Computed values

PBEsol ΔSCF on r²SCAN+rVV10 geometries gives a surface F atom (bonded to Hf; accepting an H bond from Br; 1.5 Å below the adsorbate-free surface's top heavy atom) beside intact adsorbed HBr on amorphous HfO2 with 6.7 F per nm² (coverage 0.84 per nm²) (remark: its lab check passed, but had no case like this; one small patch, and a learned potential made the glass; the surface is metastable, as it has a lower form; at best metastable, as a reacted form is lower; a bond of the surface opens) a F 1s BE (vs. E_vac of the adsorbate-free surface, one-point calibration to experiment) of 691.42 eV.